Calculated properties

- Cl/Ag(100) (single adatom): transition-state theory on r²SCAN+rVV10 (remark: this method missed its lab check on barriers; only a scale, as the barrier is under 3 kT) surface-diffusion hop rate per path, lowest-barrier direction, 400 °C 8e+10 s⁻¹
- a single In adatom on monolayer MoTe2: transition-state theory on r²SCAN+rVV10 (remark: this method missed its lab check on barriers; only a scale, as the barrier is under 3 kT) surface-diffusion hop rate per path, lowest-barrier direction, 400 °C 1.2e+11 s⁻¹
- a single Ag adatom on Si(111), with one F on each top Si atom: transition-state theory on rev-vdW-DF2 with r²SCAN+rVV10's prefactor (remark: the same calculation in r2SCAN+rVV10 missed its lab check on barriers; an idealized termination; only a scale, as the barrier is under 3 kT) surface-diffusion hop rate per path, lowest-barrier direction, 250 °C 1.6e+11 s⁻¹, surface-diffusion hop rate per path, lowest-barrier direction, 400 °C 2.6e+11 s⁻¹
- isolated Pb adatom on NH-terminated TiN(111) (1 ML NH on the sites of the next N layer): transition-state theory on r²SCAN+rVV10 (remark: this method missed its lab check on barriers; an idealized termination) surface-diffusion hop rate per path, lowest-barrier direction, 25 °C 870000 s⁻¹, surface-diffusion hop rate per path, lowest-barrier direction, 100 °C 1.9e+07 s⁻¹, surface-diffusion hop rate per path, lowest-barrier direction, 250 °C 6.5e+08 s⁻¹, surface-diffusion hop rate per path, lowest-barrier direction, 400 °C 4.6e+09 s⁻¹
- Sb/Ta(100) (single adatom): transition-state theory on RPBE with r²SCAN+rVV10's prefactor (remark: the same calculation in r2SCAN+rVV10 missed its lab check on barriers) surface-diffusion hop rate per path, lowest-barrier direction, 25 °C 9.4e-18 s⁻¹, surface-diffusion hop rate per path, lowest-barrier direction, 100 °C 8.6e-12 s⁻¹, surface-diffusion hop rate per path, lowest-barrier direction, 250 °C 5.4e-05 s⁻¹, surface-diffusion hop rate per path, lowest-barrier direction, 400 °C 0.32 s⁻¹
- Hf/Ti(0001) (single adatom): transition-state theory on r²SCAN+rVV10 with PBEsol's prefactor (remark: this method missed its lab check on barriers; only a scale, as the barrier is under 3 kT) surface-diffusion hop rate per path, lowest-barrier direction, 25 °C 2e+11 s⁻¹, surface-diffusion hop rate per path, lowest-barrier direction, 100 °C 2.9e+11 s⁻¹, surface-diffusion hop rate per path, lowest-barrier direction, 250 °C 4.3e+11 s⁻¹, surface-diffusion hop rate per path, lowest-barrier direction, 400 °C 5.4e+11 s⁻¹
- a single Hf adatom on Re(0001): transition-state theory on RPBE with r²SCAN+rVV10's prefactor (remark: the same calculation in r2SCAN+rVV10 missed its lab check on barriers) surface-diffusion hop rate per path, lowest-barrier direction, 25 °C 7.8e+07 s⁻¹, surface-diffusion hop rate per path, lowest-barrier direction, 100 °C 5.7e+08 s⁻¹, surface-diffusion hop rate per path, lowest-barrier direction, 250 °C 5.5e+09 s⁻¹, surface-diffusion hop rate per path, lowest-barrier direction, 400 °C 1.9e+10 s⁻¹
- Al single adatom on one-layer WS2, 3% biaxial stretch: transition-state theory on r²SCAN+rVV10 (remark: this method missed its lab check on barriers; the program warned about an electronic state; may depend on the cell and k-mesh) surface-diffusion hop rate per path, lowest-barrier direction, 25 °C 8.3e+07 s⁻¹, surface-diffusion hop rate per path, lowest-barrier direction, 100 °C 7.3e+08 s⁻¹, surface-diffusion hop rate per path, lowest-barrier direction, 250 °C 8.9e+09 s⁻¹, surface-diffusion hop rate per path, lowest-barrier direction, 400 °C 3.5e+10 s⁻¹
- single zinc adatom on the bare NiSi(010) surface indexed in the Pnma setting with b as the smallest lattice parameter: transition-state theory on r²SCAN+rVV10 (remark: this method missed its lab check on barriers; probably depends on the cell's size; the thin slab distorts; the surface is metastable, as it has a lower form) surface-diffusion hop rate per path, lowest-barrier direction, 25 °C 1.2e+07 s⁻¹, surface-diffusion hop rate per path, lowest-barrier direction, 100 °C 1.4e+08 s⁻¹, surface-diffusion hop rate per path, lowest-barrier direction, 250 °C 2.3e+09 s⁻¹, surface-diffusion hop rate per path, lowest-barrier direction, 400 °C 1.1e+10 s⁻¹
- one Ag adatom on the W(110) surface biaxially compressed by 3%: transition-state theory on PBEsol with r²SCAN+rVV10's prefactor (remark: not checked against measurements) surface-diffusion hop rate per path, lowest-barrier direction, 25 °C 2.1e+08 s⁻¹, surface-diffusion hop rate per path, lowest-barrier direction, 100 °C 1e+09 s⁻¹, surface-diffusion hop rate per path, lowest-barrier direction, 250 °C 6.6e+09 s⁻¹, surface-diffusion hop rate per path, lowest-barrier direction, 400 °C 1.8e+10 s⁻¹
- single Co adatom on Cu(111) with Pd in a quarter of its top layer: transition-state theory on RPBE with r²SCAN+rVV10's prefactor (remark: not checked against measurements; the added element's arrangement is assumed; only a scale, as the barrier is under 3 kT) surface-diffusion hop rate per path, lowest-barrier direction, 250 °C 1.8e+11 s⁻¹, surface-diffusion hop rate per path, lowest-barrier direction, 400 °C 2.9e+11 s⁻¹
- one Co adatom on the Pt(111) surface biaxially compressed by 3%: transition-state theory on RPBE with r²SCAN+rVV10's prefactor (remark: not checked against measurements) surface-diffusion hop rate per path, lowest-barrier direction, 25 °C 4.5e+09 s⁻¹, surface-diffusion hop rate per path, lowest-barrier direction, 100 °C 1.6e+10 s⁻¹, surface-diffusion hop rate per path, lowest-barrier direction, 250 °C 6.8e+10 s⁻¹